compound & space group & system & method & remark & result \\
\hline
InGa$_{4}$As$_{2}$P$_{3}$ & R3m & - & DFT-PBEsol & - & formation energy per atom -0.3 eV per atom \\
RbBe2F5 & C2 & +1.5% shear strain between [010] and [100] & DFT-r2SCAN & - & theoretical direct gap E$_{g}$,dir 8.231 eV \\
GaAl$_{2}$P$_{3}$ & P3m1 & +1% uniaxial strain along [0001] & GFN1-xTB (tight binding) & - & strain energy E$_{s}$ 0.725 meV per atom; longitudinal stress in uniaxial tension (+) or compression (−) 1.120 GPa \\
cesium lead tribromide & Cmcm & +2.4% biaxial strain in the (010) plane & DFT-r2SCAN & - & first-shell Br bond distance (max.) 3.071 Å; out-of-plane strain ε$_{⊥}$ for the (010) orientation -4.049 % \\
silver cadmium iodide & P$\bar{4}$2m & - & DFT-PBEsol & - & hole effective mass m$_{h}$* harmonically averaged over directions 0.538 m_0; modulus of rigidity (Hill average) 6.20 GPa; Hill-averaged Young's modulus 16.49 GPa; second-order elastic constant C$_{11}$ 20.60 GPa; second-order elastic constant C$_{12}$ 12.39 GPa \\
RuPtGa$_{2}$ & Fm$\bar{3}$m & - & DFT (LDA) & doubtful & average band velocity magnitude at E$_{F}$ 4.490 10⁵ m/s \\
HgZn$_{3}$Se$_{3}$Te & Pmm2 & - & AM05+U & - & theoretical E$_{gap}$ 0.6 eV \\
AuBiOTe & Cmme & at 1.5 GPa & DFT-HSE06 & - & atomic volume 21 Å^3/atom \\